First-principles data

Compound & Space group & Method & Remark & Formation energy [eV atom⁻¹] \\
\hline
Sn₃Ge₂C & No. 156 & PET-OMat-S (machine-learned potential) & - & 0.41 \\
LaNi2SnGe & I4mm & r²SCAN & doubtful: it includes the strain energy of another functional's geometry & -0.62 \\
NbWMo2S8 & P3m1 & optB88-vdW & doubtful: it includes the strain energy of another functional's geometry & -1.14 \\
GaAlPSb & P3m1 & GGA-PBE & - & -0.29 \\
Pb₂SnZr₃O₉ & No. 164 & SevenNet-0 (machine-learned potential) & - & -2.38 \\
GaBPSb & No. 160 & r²SCAN & - & -0.12 \\
ordered Mg₀.₅Hg₀.₅Se₀.₅Te₀.₅ & No. 160 & PBE+D3(BJ) & - & -0.55 \\
Li₂BiNbO₆ & No. 83 & r²SCAN & - & -1.89 \\